According to DD-PBE0 on HSE06 geometries, a substitutional lithium impurity at the aluminum site in w-AlN (charge +1, spin 3/2, about C3v symmetry, nucleus: Al with 4 N at 1.87 to 1.90 Å, 1.9 Å from the atom with the most spin, mean of 6 alike) (remark: the isotropic part lacks core polarization) has an isotropic ²⁷Al HFCC of -8.83 MHz and an axial part b of the aluminum-27 hyperfine interaction (A∥ = A_iso + 2b) of 0.39 MHz.